Computed values

TPSS predicts that AgSbO2 in C2/m, monoclinic has a direction-averaged hole mass m_h (harmonic mean) of 0.998 m_0.